When W on Si's site near the interface of SiO2 on Si(001) (model 3) (distance to interface 2 = 1.4 Å, in a-SiO₂, O coordination number 4) is calculated with HSE06 (remark: one site in one model; this method missed its lab check), the isotropic 183W hyperfine splitting constant of the atom bearing the most spin density, in the -1 charge state is 212.5 MHz.